Computed values

1. NaNCO in #160, at a pressure of 2.5 GPa: PW91 hole effective mass (harmonic mean over directions) 2.375 m₀
2. cubic trilithium antimonide, +5.4% shear, axes [001] and [110]: PBEsol+D3 hole effective mass (harmonic mean over directions) 0.268 m₀
3. cubic gallium monoarsenide: mBJ+SOC hole effective mass (harmonic mean over directions) 0.165 m₀ [measured: hole mass = 0.51 m_e (density-of-states)]
4. rock-salt LiCl in Fm-3m: PBE+SOC (remark: doubtful) hole effective mass (harmonic mean over directions) 1.153 m₀
5. lunar caustic (AgNO3) in #167, lattice fixed to that of NaNO3: GLLB-SC hole effective mass (harmonic mean over directions) 2.023 m₀
6. AlGaSc2N4 in #160: TPSS hole effective mass (harmonic mean over directions) 0.615 m₀
7. AlLa2Cu3O6 in #12: DFT-PBEsol hole effective mass (harmonic mean over directions) 2.281 m₀, highest Γ-point phonon frequency of the simulation cell 689.4 cm^-1
8. rock-salt silver monochloride, at a pressure of 6 GPa: DFT-PBEsol hole effective mass (harmonic mean over directions) 0.560 m₀, isotropic shear modulus μ (Hill approximation) 7.43 GPa, Young's modulus E in the Hill approximation 21.68 GPa, second-order elastic constant C11 133.2 GPa, second-order elastic constant C12 64.00 GPa [measured: AgCl (Fm-3m) at ambient pressure: Young's modulus = 20 GPa, C12 = 36.2 GPa (single crystal, 293 K, ultrasonic); AgCl (cubic, Fm-3m) at ambient pressure: C11 = 59.6 GPa (single crystal, 298 K); AgCl (rock salt, Fm-3m) at ambient pressure: shear modulus = 8.1 GPa (300 K, Hill average of single-crystal constants, ultrasonic pulse)]